ZnGaAlSeTe3 (P1) / PBEsol / polycrystalline shear wave velocity 2.031 km s⁻¹ / θD from elastic constants 220.4 K
InGa3Al2As6 (Pmm2) / r²SCAN / polycrystalline shear wave velocity 2.968 km s⁻¹ / θD from elastic constants 341.6 K
CdPb3Se4 (Pm-3m) / PBEsol / polycrystalline shear wave velocity 1.868 km s⁻¹ / θD from elastic constants 206.8 K
CrMoIr8 (P4/m) / PBEsol / polycrystalline shear wave velocity 3.233 km s⁻¹ / θD from elastic constants 444.1 K
Mg3Zn2S3Se2 (Cm) / MACE-MPA-0 (machine-learned potential) / polycrystalline shear wave velocity 2.593 km s⁻¹ / θD from elastic constants 302.3 K
MnWPt10 (C2/m) / MACE-MPA-0 (machine-learned potential) (remark: not the ground state) / polycrystalline shear wave velocity 2.059 km s⁻¹ / θD from elastic constants 276.5 K
MnHgCl2 (C2/m) / r²SCAN / polycrystalline shear wave velocity 1.160 km s⁻¹ / θD from elastic constants 128.0 K
BeHg3S2Se2 (Fmm2) / optPBE-vdW / polycrystalline shear wave velocity 1.619 km s⁻¹ / θD from elastic constants 184.5 K
Mg3Cd3HfO8 (C2/m) / PBEsol / polycrystalline shear wave velocity 2.877 km s⁻¹ / θD from elastic constants 415.8 K
AgCuTlInSe4 (I-4) / PBEsol / polycrystalline shear wave velocity 1.606 km s⁻¹ / θD from elastic constants 181.5 K
Cs2Ag2HfSe3S (P1) / MACE-MPA-0 (machine-learned potential) / polycrystalline shear wave velocity 1.504 km s⁻¹ / θD from elastic constants 155.8 K
B5As2P3 (R3m) / PBEsol / polycrystalline shear wave velocity 6.076 km s⁻¹ / θD from elastic constants 859.3 K
In2Al5P7 (I-4m2) / PBEsol / polycrystalline shear wave velocity 3.597 km s⁻¹ / θD from elastic constants 427.6 K
Nb3Rh (Fm-3m) / PBEsol / polycrystalline shear wave velocity 3.023 km s⁻¹ / θD from elastic constants 397.6 K
CuHg2AlSeS3 (Cm) / PBEsol / polycrystalline shear wave velocity 1.866 km s⁻¹ / θD from elastic constants 222.4 K
La2Ru3Co (R-3m) / PBEsol / polycrystalline shear wave velocity 1.256 km s⁻¹ / θD from elastic constants 163.7 K
AlInV2O8 (C2/m) / PBEsol / polycrystalline shear wave velocity 3.590 km s⁻¹ / θD from elastic constants 517.0 K
Rb2K2Sr3CaAs4 (Fmm2) / PBEsol / polycrystalline shear wave velocity 1.621 km s⁻¹ / θD from elastic constants 162.2 K
Rb2SnGeSbBi (Cm) / r²SCAN / polycrystalline shear wave velocity 1.683 km s⁻¹ / θD from elastic constants 165.9 K
Li2SrPbAs2 (P-3m1) / PBEsol / polycrystalline shear wave velocity 2.327 km s⁻¹ / θD from elastic constants 273.1 K
Ga3Bi3TeSe5 (Cm) / MACE-MPA-0 (machine-learned potential) / polycrystalline shear wave velocity 1.497 km s⁻¹ / θD from elastic constants 163.4 K
GaAl4P5 (I-4) / PBEsol / polycrystalline shear wave velocity 4.169 km s⁻¹ / θD from elastic constants 505.5 K
Ba4Te3O (Pm-3m) / PBEsol / polycrystalline shear wave velocity 1.969 km s⁻¹ / θD from elastic constants 193.7 K
RbCdIrBr5Cl (P1) / PBEsol / polycrystalline shear wave velocity 1.156 km s⁻¹ / θD from elastic constants 120.2 K